Calculated properties

With r²SCAN, we obtain for gallium orthotantalate (GaTaO4) in Pnc2, no. 30 a highest polar longitudinal optical phonon frequency of 827 cm⁻¹.
With r2SCAN and r2SCAN+rVV10, we obtain for SrGa2Te4 in Cccm, no. 66 a highest polar longitudinal optical phonon frequency of 224 cm⁻¹.